DFT results

An O-for-N substitution in α-GaN was studied in HSE06, where its nearest-neighbor O-Ga distance (charge state +1) equals 2.03 Å and its displacement of O from the lattice site in charge state +1 equals 0.01 Å.

Within HSE06, O on Sb's site in zinc-blende GaSb in F-43m is found to have a nearest-neighbor O-Ga distance (charge state +1) of 2.03 Å, a displacement of O from the lattice site in charge state +1 of 0.59 Å, a nearest-neighbor O-Ga distance (charge state -1) of 1.98 Å and a displacement of O from the lattice site in charge state -1 of 0.72 Å.